Computed values

We ran r2SCAN on orthorhombic Ti2NdLiO6 in Pmc21 and found that its Nd 5d orbital occupancy per atom is 1.2, its mean energy of the filled neodymium 5d states measured from the valence band edge is -2.49 eV, its Ti 3d orbital occupancy per atom is 2.0, its mean energy of the filled titanium 3d states measured from the valence band edge is -2.82 eV, its O 2p orbital occupancy per atom is 4.9 and its mean energy of the filled oxygen 2p states measured from the valence band edge is -1.91 eV.